Relaxed structures from a DFT study of the etch step (*Ge)2(*GeF)GeF + H2O(g) + H2O(g) → (*Ge)2(*GeF)Ge(OH) + HF(g) + H2O(g) (H2O replacing F, with a second H2O as the proton's relay) on Ge(100)-(2×1), with one F on each dimer atom

They can include metastable forms, forms that only their symmetry keeps from distorting, and reference structures, such as a clean host or a free molecule. Many lattices were held, and may come from another functional. Learned potentials proposed many of the starting structures, and made any amorphous part.

A slab (7 F, 56 Ge, 17 H and 1 O atoms), relaxed in r2SCAN+rVV10 with the first 32 atoms held:
81
Lattice="11.3135 0 0 0 11.3135 0 0 0 27.5" pbc="T T F"
H 3.677 0.848 6.007
H 9.331 0.846 6
H 4.808 1.98 6.007
H 10.467 1.982 6
H 0.846 3.674 6
H 6.505 3.677 6.007
H 1.982 4.811 6
H 7.637 4.808 6.007
H 3.674 6.503 6
H 9.334 6.505 6.007
H 4.811 7.639 6
H 10.465 7.637 6.007
H 0.848 9.334 6.007
H 6.503 9.331 6
H 1.98 10.465 6.007
H 7.639 10.467 6
Ge 2.828 0 6.937
Ge 8.485 0 6.937
Ge 0 2.828 6.937
Ge 5.657 2.828 6.937
Ge 2.828 5.657 6.937
Ge 8.485 5.657 6.937
Ge 0 8.485 6.937
Ge 5.657 8.485 6.937
Ge 1.414 1.414 8.352
Ge 7.071 1.414 8.352
Ge 4.243 4.243 8.352
Ge 9.899 4.243 8.352
Ge 1.414 7.071 8.352
Ge 7.071 7.071 8.352
Ge 4.243 9.899 8.352
Ge 9.899 9.899 8.352
Ge 11.296 0.016 9.764
Ge 2.813 2.845 9.766
Ge 8.502 2.809 9.764
Ge 0.021 5.638 9.764
Ge 5.638 5.675 9.762
Ge 2.844 8.468 9.766
Ge 8.469 8.502 9.766
Ge 5.675 11.297 9.764
Ge 4.244 1.414 11.116
Ge 7.066 4.237 11.107
Ge 9.9 7.068 11.113
Ge 1.412 9.898 11.117
Ge 9.9 1.412 11.246
Ge 1.417 4.242 11.25
Ge 4.241 7.07 11.245
Ge 7.072 9.901 11.247
Ge 5.656 2.828 12.503
Ge 8.486 5.644 12.485
Ge 11.31 8.485 12.504
Ge 2.831 11.31 12.5
Ge 8.485 0.003 12.705
Ge 0.002 2.824 12.699
Ge 2.836 5.654 12.707
Ge 5.658 8.484 12.695
Ge 1.472 1.363 14.037
Ge 7.023 1.472 14.043
Ge 4.312 4.199 14.046
Ge 9.843 4.285 14.031
Ge 7.118 7.002 14.009
Ge 1.369 7.122 14.038
Ge 4.196 9.948 14.038
Ge 9.952 9.856 14.047
Ge 8.997 7.95 15.242
Ge 5.137 0.523 15.274
Ge 3.354 2.313 15.276
Ge 7.947 3.372 15.278
Ge 6.158 5.164 15.317
Ge 10.788 6.175 15.253
Ge 2.312 9.005 15.281
Ge 0.53 10.793 15.279
F 5.574 0.078 16.901
F 2.908 2.724 16.907
F 8.388 2.943 16.911
O 5.544 5.576 16.928
F 11.182 5.75 16.896
F 8.499 8.283 16.886
F 2.741 8.579 16.914
F 0.088 11.225 16.907
H 6.2 5.982 17.51

A slab (7 F, 56 Ge, 17 H and 1 O atoms), relaxed in r2SCAN+rVV10 with the first 32 atoms held:
81
Lattice="11.3135 0 0 0 11.3135 0 0 0 27.5" pbc="T T F"
H 3.677 0.849 6.007
H 9.331 0.846 6
H 4.808 1.98 6.007
H 10.467 1.982 6
H 0.846 3.674 6
H 6.505 3.677 6.007
H 1.982 4.811 6
H 7.637 4.808 6.007
H 3.674 6.503 6
H 9.334 6.505 6.007
H 4.811 7.639 6
H 10.465 7.637 6.007
H 0.849 9.334 6.007
H 6.503 9.331 6
H 1.98 10.465 6.007
H 7.639 10.467 6
Ge 2.828 0 6.937
Ge 8.485 0 6.937
Ge 0 2.828 6.937
Ge 5.657 2.828 6.937
Ge 2.828 5.657 6.937
Ge 8.485 5.657 6.937
Ge 0 8.485 6.937
Ge 5.657 8.485 6.937
Ge 1.414 1.414 8.352
Ge 7.071 1.414 8.352
Ge 4.243 4.243 8.352
Ge 9.899 4.243 8.352
Ge 1.414 7.071 8.352
Ge 7.071 7.071 8.352
Ge 4.243 9.899 8.352
Ge 9.899 9.899 8.352
Ge 11.295 0.018 9.761
Ge 2.812 2.845 9.764
Ge 8.502 2.811 9.763
Ge 0.019 5.638 9.762
Ge 5.637 5.676 9.76
Ge 2.845 8.469 9.763
Ge 8.469 8.502 9.764
Ge 5.675 11.295 9.762
Ge 4.245 1.415 11.11
Ge 7.07 4.244 11.106
Ge 9.901 7.069 11.11
Ge 1.412 9.9 11.109
Ge 9.899 1.414 11.243
Ge 1.415 4.242 11.245
Ge 4.242 7.072 11.244
Ge 7.07 9.898 11.244
Ge 2.829 0 12.492
Ge 5.657 2.833 12.492
Ge 8.481 5.658 12.491
Ge 0.001 8.483 12.494
Ge 0.001 2.826 12.696
Ge 2.834 5.654 12.698
Ge 5.661 8.48 12.698
Ge 8.487 11.312 12.696
Ge 1.469 1.365 14.03
Ge 7.02 1.464 14.027
Ge 4.311 4.203 14.034
Ge 9.849 4.294 14.024
Ge 7.113 7.004 14.034
Ge 1.368 7.121 14.03
Ge 9.951 9.847 14.031
Ge 4.194 9.949 14.026
Ge 7.951 3.364 15.249
Ge 5.131 0.526 15.256
Ge 3.356 2.316 15.259
Ge 6.172 5.139 15.316
Ge 10.79 6.181 15.256
Ge 9.002 7.958 15.255
Ge 2.308 9.011 15.263
Ge 0.523 10.794 15.262
F 5.566 0.105 16.89
F 2.941 2.736 16.898
F 8.338 2.986 16.912
F 11.206 5.742 16.889
F 8.58 8.358 16.899
F 2.74 8.586 16.894
F 0.081 11.233 16.888
O 5.67 5.584 16.957
H 6.232 5.21 17.648
